Calculated properties

rigid-ion Morse (force field) predicts that a ZrTiO$_4$(100) slab (C2/m, No. 12) (15.4 Å film) has a surface energy of 1.63 J/m².

DFT-PBEsol predicts that a CoAg(11$\bar{2}$0) slab (P$\bar{6}$m2, No. 187) (8.0 Å film) has a surface energy of 1.20 J/m².

PET-OMat-S (machine-learned potential) gives an YNi$_2$B$_2$C(100) slab (I4/mmm, No. 139) (3.5 Å film) a surface energy of 1.99 J/m².

MACE-MPA-0 (machine-learned potential) predicts that the (11-20) surface of AgAl (P-6m2) (4.4 Å film) has a surface energy of 0.84 J/m².